Computed values

rev-vdW-DF2 gives a sheet of AlSb (R-3m) (2 layers) (remark: doubtful: two programs disagree under rev-vdW-DF2) a cleavage energy Ecl of 0.5 J m-2.
PET-MAD-S 1.6+D3(BJ) (machine-learned potential) predicts that a 2D sheet of In3Se2S (Cm, monoclinic) (2-layer) has a cleavage energy Ecl of 0.3 J m-2.
rev-vdW-DF2 gives a 2D sheet of ordered Sn0.5Ge0.5Se (Pmc21, orthorhombic) (1L) a cleavage energy Ecl of 0.5 J m-2.
DFT (LDA) gives a sheet of tetradymite (Bi2Te2S) (R-3m) (2 layers) a cleavage energy Ecl of 0.3 J m-2.
optB88-vdW predicts that a 2D sheet of PtHfS4 (P2/m, monoclinic) (3-layer) (remark: doubtful: the cells may differ in a second way, such as a distortion that only some of them made, so their differences needn't come from the stated change) has a cleavage energy Ecl of 0.3 J m-2.
PET-OMat-S+D3(BJ) (machine-learned potential) predicts that a sheet of InSbSeTe2 (R3m) (2 layers) has a cleavage energy Ecl of 0.4 J m-2.
rev-vdW-DF2 predicts that a 2D sheet of SnO2 (P63mc, hexagonal) (5-layer) has a cleavage energy Ecl of 0.3 J m-2.
PET-OMAD-S+D3(BJ) (machine-learned potential) predicts that a sheet of P2Se3 (P21/c) (3 layers) has a cleavage energy Ecl of 0.6 J m-2.
PBE+D3(BJ) gives a 2D sheet of CdCl2 (R-3m, rhombohedral) (5-layer) a cleavage energy Ecl of 0.2 J m-2.
PET-OMat-S+D3(BJ) (machine-learned potential) predicts that a 2D sheet of SnHf2S3Se3 (Cm, monoclinic) (2-layer) has a cleavage energy Ecl of 0.4 J m-2.
r²SCAN+D3(BJ) predicts that a sheet of SnCuO2 (P4mm) (4 layers) has a cleavage energy Ecl of 0.3 J m-2.
DFT (LDA) gives a 2D sheet of GeSb2Se4 (R3m, rhombohedral) (2-layer) a cleavage energy Ecl of 0.4 J m-2.
MACE-MPA-0+D3(BJ) (machine-learned potential) gives a 2D sheet of Nb2SeS3Br4 (Cm, monoclinic) (3-layer) a cleavage energy Ecl of 0.4 J m-2.
PBE+D3(BJ) predicts that a sheet of WMoSe4 (Pmma) (1 layer) has a cleavage energy Ecl of 0.6 J m-2.
PET-OMat-S+D3(BJ) (machine-learned potential) predicts that a 2D sheet of WSSe (R3m, rhombohedral) (2-layer) has a cleavage energy Ecl of 0.6 J m-2.
PBE+D3(BJ) predicts that a 2D sheet of MoTaS4 (C2/m, monoclinic) (1L) has a cleavage energy Ecl of 0.6 J m-2.
SevenNet-0 (machine-learned potential) gives a 2D sheet of PdSeO3 (P21/m, monoclinic) (1L) (remark: doubtful: it includes the strain energy of another functional's geometry) a cleavage energy Ecl of 0.1 J m-2.
r²SCAN+rVV10 gives a sheet of BN (P-6m2) (1 layer) a cleavage energy Ecl of 0.4 J m-2.
DFT (LDA) gives a 2D sheet of Bi2Sb4Se6Te3 (C2/m, monoclinic) (2-layer) a cleavage energy Ecl of 0.3 J m-2.
PBE+D3(BJ) gives a 2D sheet of InSe (R3m, rhombohedral) (3-layer) a cleavage energy Ecl of 0.3 J m-2.
rev-vdW-DF2 gives a 2D sheet of BiNbCl (P3m1, trigonal) (1L) a cleavage energy Ecl of 0.3 J m-2.
rev-vdW-DF2 gives a 2D sheet of C (R-3m, rhombohedral) (5-layer) a cleavage energy Ecl of 0.4 J m-2.
PBE+D3(BJ) predicts that a sheet of InGaSSe (R3m) (3 layers) has a cleavage energy Ecl of 0.3 J m-2.
rev-vdW-DF2 predicts that a 2D sheet of ordered Sn0.5Ge0.5Sb2Te4 (P2/m, monoclinic) (1L) (remark: doubtful) has a cleavage energy Ecl of 0.3 J m-2.